DFT results

gaseous SiH3(hfac)⁻, doublet, anion of: (hexafluoroacetylacetonato)silane; ωB97X-D3(BJ); Hirshfeld spin population on the hexafluoroacetylacetonato ligand: 0.97